Computed values

With HSE06-D3(BJ), we obtain for the band of the Si-O stretch of OH bonded to Si (mixed with the motion of the slab's own bonds; the higher in wavenumber of 2 such; 2 modes per cell) at the reacting site after the step O-SiMe3* + SiCl4 → O-SiCl3* + SiMe3Cl (earlier: SiMe3(NMe2) binds at O-H and loses NMe2 as HNMe2) on (101)-oriented alpha-cristobalite SiO2 with 4.9 Q3 Si-OH surface sites per nm² (computational cell 1.6 nm² in area) (remark: such values missed their lab check in r2SCAN+rVV10; the product may have lower forms) an intensity-weighted mean harmonic frequency of 991 1/cm.